Computed values

## the second transition state in the aqueous cleavage of the B-O bond of BF2-OSi(OH)3 (a cluster model of borosilicate glass) by OH⁻ with N(CH3)4⁺, 3 further explicit waters, etchant at 1 mol/L, its parts already together, associative path; at this point: 3 H transfers
B3LYP-D4/C-PCM results
boron–oxygen separation along the bond to the leaving group: 1.589 angstrom
unsigned wavenumber of the imaginary mode: 658 cm-1